bare monoclinic HfO2(001), F atom (bonded to 2 Hf of the surface) of reacted SiF4 (split into F3Si (on Hf and O) and F (on Hf)), coverage 0.95 per nm²
functional: r2SCAN+rVV10
remark: the surface is metastable, as it has a lower form; other products may be lower
length of the shortest bond from fluorine to surface hafnium: 2.05 angstrom
F-Hf bond length to surface (max): 2.23 angstrom
height above the topmost non-hydrogen atom of the adsorbate-free surface: 0.3 angstrom